Within optB88-vdW, the (100) T′-phase lanthanum cuprate surface (7.9 Å film) is found to have a work function of 4.79 eV.
Within DFT (r2SCAN), the (100) Al1 As1 Fe6 N2 surface (I-42m, #121) (7.8 Å film) (remark: doubtful) is found to have a work function of 4.12 eV.
The (11-20) surface of IrPtAl3 (P3m1) (8.4 Å film) was studied in DFT (LDA), where its work function equals 5.00 eV.
Within DFT (PBEsol), the (010) surface of Sc2TiSiO7 (Cm) (13.0 Å film) is found to have a VBM depth below vacuum of 6.30 eV.